| formula | space group | case | theory | remark | result |
|---|---|---|---|---|---|
| As4 Ca1 Mg5 | #164 | (11-20)-oriented surface, slab thickness = 6.4 Å | DFT-PBEsol | - | IP 4.55 eV |
| Mg5Ni | P-62m | neutral Mg vacancy (next to 10 Mg and 2 Ni), 36-atom cell | DFT-HSE06 | - | electronic density of states near the Fermi level (within about 0.4 eV) 0.358 states/eV per atom |
| ordered In$_{0.25}$Al$_{0.75}$P$_{0.75}$As$_{0.25}$ | #5 | - | AK13 | - | theoretical widest band gap in the vicinity of the Fermi level 2.148 eV; theoretical energy gap between occupied and unoccupied states 2.148 eV |
| Ba1 O8 Ru2 | #12 | (110)-oriented surface, slab thickness = 14.1 Å | DFT-PBEsol | - | WF 5.64 eV |
| AuCu2Zn | Pmmm | - | DFT-PBEsol | - | electronic density of states near the Fermi level (within about 0.4 eV) 0.286 states/eV per atom |
| Ag4 Al3 La2 Zn1 | #21 | neutral antisite La on the Al sublattice (La$_{\mathrm{Al}}$) (5-fold site), relative to the pure elements, supercell of 30 atoms | vdW-DF2 | doubtful: it includes the strain energy of another functional's geometry | defect formation enthalpy ΔH$_f$ 2.80 eV |
| Au2 Nb1 | #63 | (001)-oriented surface, slab thickness = 12.0 Å | rev-vdW-DF2 | - | WF 5.09 eV |
| Al1 As1 C2 Mn4 | #187 | - | MACE-MPA-0 (machine-learned potential) | - | lowest ω$_{opt}$(Γ) (< 0 if imaginary) 58.71 cm^-1 |
| As1 Ni1 Sc2 | #38 | - | r²SCAN+rVV10 | - | V/N 17.5 A^3/atom |
| Be1 Br3 Cs1 | #36 | (010)-oriented surface, slab thickness = 14.2 Å | DFT-PBEsol | - | surface energy γ 0.08 J m⁻² |
| Co1 Si1 Zr1 | #129 | Al incorporated on the Si sublattice (Al$_{\mathrm{Si}}$), 1 of 8 replaced | DFT-r2SCAN | - | lattice parameter a 3.757 Å; c-axis lattice parameter 6.404 Å; mean distance between the dopant and its 4 nearest neighbours 2.369 Å; change in cell volume per atom 1.104 % |
| K2Mg2AsBi | P4mm | - | r²SCAN+SOC | - | V/N 30.1 A^3/atom |
| Ba1 P1 Pd1 | #187 | neutral antisite Pd on the P sublattice (Pd$_{\mathrm{P}}$), supercell size: 24 atoms | HLE17 | doubtful | electronic density of states near the Fermi level (within about 0.4 eV) 0.403 states/eV per atom |
| La3 S1 Te2 | #164 | Br incorporated on the Te sublattice (Br$_{\mathrm{Te}}$), 1 of 8 replaced | DFT-r2SCAN | - | lattice parameter a 4.366 Å; c-axis lattice parameter 11.19 Å; mean distance between the dopant and its 6 nearest neighbours 3.234 Å; change in cell volume per atom -1.168 % |
| Ru2 Si2 Yb1 | #139 | neutral Yb vacancy (V$_{\mathrm{Yb}}$), relative to the pure elements, supercell of 25 atoms | optB86b-vdW | doubtful: it includes the strain energy of another functional's geometry | defect formation enthalpy ΔH$_f$ 4.50 eV |
| fergusonite YTaO$_4$ | #15 | Nb incorporated on the Y sublattice (Nb$_{\mathrm{Y}}$), 1 of 4 replaced | PBEsol+SOC | - | net spin magnetisation per cell 1.993 μB; maximum atom-resolved spin moment 1.479 μB; largest absolute orbital contribution to an atom's magnetic moment 0.079 μB |
| Te6 Ti2 Zr1 | #162 | - | rev-vdW-DF2 | - | ΔH$_f$ -0.78 eV per atom |
| Al3 As6 In4 Sb1 | #8 | neutral As vacancy (V$_{\mathrm{As}}$) (site 2 of 6), supercell size: 42 atoms | DFT-r2SCAN | - | average outward movement of the atoms coordinating the defect site -0.381 Å; largest host-atom relaxation distance 0.463 Å |
| La2 Mg1 Si2 | #127 | neutral La vacancy (V$_{\mathrm{La}}$), relative to the pure elements, supercell of 30 atoms | DFT-HSE06 | doubtful: it includes the strain energy of another functional's geometry | defect formation enthalpy ΔH$_f$ 4.52 eV |
| La3RuTe | C2/m | Cl substituting for Te, 1 in 6 | DFT-r2SCAN | doubtful: the cells may differ in a second way, such as a distortion that only some of them made, so their differences needn't come from the stated change | lattice parameter a 12.28 Å; lattice parameter b 4.490 Å; c-axis lattice parameter 11.78 Å; mean distance between the dopant and its 9 nearest neighbours 3.608 Å; change in cell volume per atom 1.609 % |
| Ti$_2$AlC MAX phase | #194 | Pt incorporated on the Al sublattice (Pt$_{\mathrm{Al}}$), 1 of 8 replaced | r²SCAN+SOC | - | energy of substitution -0.20 eV |
| C1 Mo1 V1 | #156 | (11-20)-oriented surface, slab thickness = 5.9 Å | r²SCAN+SOC | - | WF 3.92 eV |
| Na2 P2 Th1 | #164 | - | DFT-PBEsol | - | electron effective mass 0.56 m_e |
| Al2 O1 Sc6 | #225 | (111)-oriented surface, slab thickness = 15.2 Å | DFT-PBEsol | - | surface energy γ 1.48 J m⁻² |